DFT results

compound  symmetry  case  method  remark  result
Ba4Nb0.25Ta1.75O9  P63/m  random alloy  HSE06  -  calculated band gap with SOC 5.49 eV; calculated bandgap bowing coefficient b 0.55 eV
CdMg2O3  #164  F-for-O substitution, crystallographic site 1b, atomic coordinates (0, 0, 0.5)  HSE06  further charges may be stable  E(+/0) - E_VBM 3.62 eV; E_CBM - E(+/0) 0.03 eV